DFT results

GaInS$_{2}$, 2D form; r2SCAN (remark: doubtful); electron affinity: 4.23 eV
GeS$_{2}$Sn, 2D form, uniaxially strained in-plane by +1.5%, normal to a shortest lattice vector; r2SCAN; electron affinity: 3.83 eV
WSeTe, sheet, +0.5% biaxial strain in its plane; PBEsol (remark: doubtful); electron affinity: 3.91 eV
Cl$_{6}$MnRu, 2D form; AM05 (remark: doubtful); electron affinity: 5.66 eV
Bi$_{2}$CdS$_{4}$, 2D form; r2SCAN; electron affinity: 4.93 eV
BiSbTe$_{3}$, 2D form, both in-plane lattice constants changed by +0.5%; PBEsol; electron affinity: 4.45 eV
MoSSe, sheet; PBE (remark: doubtful); electron affinity: 4.49 eV
MoS$_{2}$, 2D form, both in-plane lattice constants changed by +1.6%; PBEsol; electron affinity: 4.39 eV
BiSbSeTe$_{2}$, 2D form; PBE (remark: doubtful); electron affinity: 4.85 eV
IK, 2D form, cell parameters taken from TlI; r2SCAN; electron affinity: 1.16 eV
SSeW, 2D form, both in-plane lattice constants changed by -1%; HSE06@PBE; electron affinity: 3.23 eV
CaCl2, sheet, +3% uniaxial strain in its plane, at right angles to a shortest lattice vector, other dimensions held; PBEsol; electron affinity: 2.35 eV
MoS$_{2}$SeTeW, 2D form; PBEsol (remark: doubtful); electron affinity: 4.50 eV
BrNZn$_{2}$, 2D form; PBEsol+SOC; electron affinity: 3.76 eV
As$_{2}$CdS$_{6}$Sn, 2D form; PBEsol; electron affinity: 4.67 eV
PbS, 2D form; HSE06 (remark: doubtful); electron affinity: 4.60 eV